DFT results

Within DFT (PBE), Sr2NbTiO6 (space group P4/mmm, No. 123) (+2% uniaxial strain along [001]) is found to have a DOS within ~0.2 eV of EF of 0.206 states/eV per atom, a strain-induced change in total energy of 4.269 meV atom⁻¹ and a uniaxial stress (tension positive) of 5.157 GPa.

PdNiSi2 (space group Pmn21) (-2% biaxial strain in the (100) plane) was studied in vdW-DF-C09, where its DOS within ~0.2 eV of EF equals 0.242 states/eV per atom.

NbWS4 (space group Cm, No. 8) (+0.8% uniaxial strain along [001]) was studied in vdW-DF-C09, where its DOS within ~0.2 eV of EF equals 0.456 states/eV per atom.

Within revPBE, GaCoO3 (space group Pm-3m, No. 221) is found to have a DOS within ~0.2 eV of EF of 0.717 states/eV per atom and a spin polarisation of the electronic states near the Fermi level of -60.93 %.